At the PBEsol ΔSCF on r2SCAN+rVV10 geometries level, a surface Al atom (bonded to F and 4 O, and to N of the adsorbate; 1.7 Å below the adsorbate-free surface's top heavy atom) beside intact adsorbed NH3 on amorphous Al2O3 with 7.2 F per nm² (coverage 0.90 per nm²) (remark: its lab check passed, but had no case like this; one small patch, and a learned potential made the glass; the surface is metastable, as it has a lower form; a bond of the surface opens) shows an Al 2p3/2 binding energy shift relative to the substrate peak of 0.49 eV.
According to r2SCAN ΔSCF on r2SCAN+rVV10 geometries, a surface Al atom (bonded to 6 Ru and 4 Al, and to W of the adsorbate; 0.1 Å below the adsorbate-free surface's top heavy atom; one of 2 alike) beside reacted WCl5 (split into Cl3W (on Al and Ru) and 2 × Cl (on Al and Ru)) on clean RuAl(110) (1.00 nm⁻² coverage) (remark: its lab check passed, but had no case like this; other products may be lower) has an Al 2p3/2 binding energy shift relative to the substrate peak of 0.29 eV, an initial-state contribution to the Al 2p3/2 core-level shift relative to the substrate peak of 0.47 eV and an Al 2p3/2 final-state shift vs. the substrate line of -0.18 eV.
According to RPBE ΔSCF on r2SCAN+rVV10 geometries, a surface Al atom (bonded to 6 Ni and 4 Al, and to O of the adsorbate; 0.1 Å above the adsorbate-free surface's top heavy atom; one of 4 alike) beside reacted O2 (split into 2 × O (on Al and Ni)) on clean NiAl(110) (1.08 nm⁻² coverage) (remark: its lab check passed, but had no case like this; other products may be lower) has an Al 2p3/2 binding energy shift relative to the substrate peak of 0.27 eV.
At the PBEsol ΔSCF on r2SCAN+rVV10 geometries level, a surface Al atom (bonded to 3 N, and to N of the adsorbate; level with the adsorbate-free surface's top heavy atom; one of 2 alike) beside reacted SiMe2(NMe2)2 (split into C4H12NSi (on Al and N) and C2H6N (on Al)) on clean AlN(10-10) (1.08 nm⁻² coverage) (remark: its lab check passed, but had no case like this; other products may be lower) shows an Al 2p3/2 binding energy shift relative to the substrate peak of 0.09 eV.